DFT results

* C1 Hf1 N1 Zr1 in R3m, #160, neutral vacancy on the Hf sublattice (V<sub>Hf</sub>), 28 atoms per supercell, pure elements as reference: DFT (LDA) (remark: doubtful: it includes the strain energy of another functional's geometry) E<sub>f</sub> 6.53 eV
* ordered PbBr<sub>0.5</sub>I<sub>1.5</sub> in P3m1, #156, neutral vacancy on the Pb sublattice (V<sub>Pb</sub>) (next to 3 Br and 3 I), 24 atoms per supercell, pure elements as reference: PBE+D3 (remark: doubtful: it includes the strain energy of another functional's geometry) E<sub>f</sub> 3.79 eV
* Ag1 Cr1 S2 in R3m, #160, neutral vacancy on the Ag sublattice (V<sub>Ag</sub>), 28 atoms per supercell, pure elements as reference: rev-vdW-DF2 (remark: doubtful: it includes the strain energy of another functional's geometry) E<sub>f</sub> 0.29 eV
* Ga1 In1 Li3 in R3m, #160, neutral vacancy on the Li sublattice (V<sub>Li</sub>) (next to 3 Ga, 4 In and 7 Li), 35 atoms per supercell, pure elements as reference: PET-OMAD-S (machine-learned potential) E<sub>f</sub> 0.84 eV
* Hf1 S2 Se2 Zr1 in P-3m1, #164, neutral vacancy on the S sublattice (V<sub>S</sub>), 24 atoms per supercell, pure elements as reference: DFT (LDA) (remark: doubtful: it includes the strain energy of another functional's geometry) E<sub>f</sub> 4.36 eV
* ordered Ge<sub>0.75</sub>Si<sub>0.25</sub> in P3m1, #156, neutral vacancy on the Si sublattice (V<sub>Si</sub>) (site 1 of 3), Si-rich case, periodic cell with 36 atoms: optB88-vdW (remark: doubtful: it includes the strain energy of another functional's geometry) E<sub>f</sub> 2.29 eV
* Al5 B1 N4 P2 in P3m1, #156, neutral vacancy on the Al sublattice (V<sub>Al</sub>) (site 3 of 5), 36 atoms per supercell, pure elements as reference: DFT-PBE (remark: doubtful: it includes the strain energy of another functional's geometry) E<sub>f</sub> 1.35 eV
* CdInGaSe4 in I-4, neutral In-on-Cd antisite, 35-atom cell, from the pure elements: DFT-r2SCAN (remark: doubtful) E<sub>f</sub> 1.09 eV
* Ge1 In1 O7 Sc1 Si1 in P1, #1, neutral native Ge interstitial (Ge<sub>i</sub>), 33 atoms per supercell, pure elements as reference: r²SCAN+rVV10 E<sub>f</sub> 4.07 eV
* ordered InP<sub>0.25</sub>As<sub>0.75</sub> in Amm2, #38, neutral antisite As on the In sublattice (As<sub>In</sub>) (next to 2 As and 2 P), 32 atoms per supercell, pure elements as reference: PET-MAD-S 1.6+D3(BJ) (machine-learned potential) E<sub>f</sub> 2.00 eV
* Be5 Cd1 O6 in Cm, #8, neutral vacancy on the O sublattice (V<sub>O</sub>) (site 5 of 6), 36 atoms per supercell, pure elements as reference: MACE-MPA-0 (machine-learned potential) E<sub>f</sub> 5.50 eV
* I6 Ti1 V1 in P-31m, #162, neutral C interstitial (C<sub>i</sub>), 24 atoms per supercell, pure elements as reference: DFT-PBE (remark: doubtful: it includes the strain energy of another functional's geometry) E<sub>f</sub> 3.28 eV
* Mo1 S2 Te2 W1 in P-6m2, #187, neutral antisite W on the Te sublattice (W<sub>Te</sub>), 24 atoms per supercell, pure elements as reference: optB86b-vdW (remark: doubtful: it includes the strain energy of another functional's geometry) E<sub>f</sub> 4.30 eV
* Al1 In1 O6 Sn2 in R3, #146, neutral vacancy on the In sublattice (V<sub>In</sub>), 40 atoms per supercell, pure elements as reference: PET-OMat-S (machine-learned potential) E<sub>f</sub> 0.36 eV
* 2H-WSe2 in P63/mmc, neutral W vacancy, 24-atom cell, Se-rich: PBE+D3(BJ) E<sub>f</sub> 3.18 eV
* Cu1 In5 S4 Se4 in Cmm2, #35, neutral O interstitial (O<sub>i</sub>), 28 atoms per supercell, pure elements as reference: SevenNet-l3i5+D3(BJ) (machine-learned potential) E<sub>f</sub> -0.20 eV
* Mo3 S4 Se4 Ta1 in P3m1, #156, neutral vacancy on the Se sublattice (V<sub>Se</sub>) (site 2 of 4), 36 atoms per supercell, pure elements as reference: rev-vdW-DF2 E<sub>f</sub> 2.87 eV
* Ag3 As1 Ca3 P2 in P3, #143, neutral vacancy on the Ca sublattice (V<sub>Ca</sub>), 27 atoms per supercell, pure elements as reference: MACE-MPA-0 (machine-learned potential) E<sub>f</sub> 2.94 eV
* Al1 As3 Ga1 In1 in Imm2, #44, neutral Li interstitial (Li<sub>i</sub>), 30 atoms per supercell, pure elements as reference: DFT-PBEsol E<sub>f</sub> 0.10 eV
* B4 Ru1 Zn1 in Pmm2, #25, neutral H interstitial (H<sub>i</sub>), 24 atoms per supercell, pure elements as reference: PET-OMat-S (machine-learned potential) E<sub>f</sub> 0.64 eV
* ordered W<sub>0.25</sub>Mo<sub>0.75</sub>Se<sub>2</sub> in P-6m2, #187, neutral vacancy on the Se sublattice (V<sub>Se</sub>) (site 4 of 4), 48 atoms per supercell, pure elements as reference: r²SCAN+D3(BJ) E<sub>f</sub> 3.27 eV
* ordered Si<sub>0.5</sub>Ge<sub>0.5</sub> in P1, #1, neutral native Ge interstitial (Ge<sub>i</sub>), Ge-rich case, periodic cell with 48 atoms: DFT (LDA) (remark: doubtful: it includes the strain energy of another functional's geometry) E<sub>f</sub> 3.08 eV
* Co1 Ni1 Si2 Ti2 in Pmn2<sub>1</sub>, #31, neutral vacancy on the Si sublattice (V<sub>Si</sub>) (next to 1 Co, 3 Ni and 5 Ti), 24 atoms per supercell, pure elements as reference: PET-OMat-S (machine-learned potential) E<sub>f</sub> 3.34 eV
* ordered W<sub>0.25</sub>Mo<sub>0.75</sub>S<sub>2</sub> in Pmm2, #25, neutral vacancy on the S sublattice (V<sub>S</sub>) (site 4 of 4), 24 atoms per supercell, pure elements as reference: optB88-vdW (remark: doubtful: it includes the strain energy of another functional's geometry) E<sub>f</sub> 3.26 eV
* ordered Ge<sub>0.9</sub>Sn<sub>0.1</sub> in R3m, #160, neutral vacancy on the Ge sublattice (V<sub>Ge</sub>) (site 6 of 9), Sn-rich case, periodic cell with 30 atoms: PET-OMAD-S (machine-learned potential) E<sub>f</sub> 2.33 eV
* Ga2 O3 in P-1, #2, neutral vacancy on the O sublattice (V<sub>O</sub>) (site 1 of 3), Ga-rich case, periodic cell with 30 atoms: PBE+D3(BJ) (remark: doubtful: it includes the strain energy of another functional's geometry) E<sub>f</sub> 0.83 eV
* Hf1 Nb1 S4 in P-3m1, #164, neutral Li interstitial (Li<sub>i</sub>), 24 atoms per supercell, pure elements as reference: rev-vdW-DF2 E<sub>f</sub> -1.78 eV
* Ge2 Se3 Sn4 Te3 in P3m1, #156, neutral vacancy on the Te sublattice (V<sub>Te</sub>) (site 3 of 3), 36 atoms per supercell, pure elements as reference: DFT-PBE (remark: doubtful: it includes the strain energy of another functional's geometry) E<sub>f</sub> 2.05 eV
* Li11 Mg1 in P-6m2, #187, neutral B interstitial (B<sub>i</sub>), Li-rich case, periodic cell with 48 atoms: DFT-PBEsol E<sub>f</sub> 1.67 eV
* Al5 As3 P1 Sb1 in P1, #1, neutral vacancy on the Al sublattice (V<sub>Al</sub>) (next to 2 As and 2 Sb), 30 atoms per supercell, pure elements as reference: DFT-PBE (remark: doubtful: it includes the strain energy of another functional's geometry) E<sub>f</sub> 2.45 eV
* Al1 As2 B1 in P-4m2, #115, neutral vacancy on the B sublattice (V<sub>B</sub>), 32 atoms per supercell, pure elements as reference: rev-vdW-DF2 (remark: doubtful: it includes the strain energy of another functional's geometry) E<sub>f</sub> 1.05 eV
* ordered CdSe<sub>0.5</sub>Te<sub>0.5</sub> in R3m, #160, neutral vacancy on the Cd sublattice (V<sub>Cd</sub>) (next to 3 Se and 1 Te), 28 atoms per supercell, pure elements as reference: AM05 (remark: doubtful: it includes the strain energy of another functional's geometry) E<sub>f</sub> 2.82 eV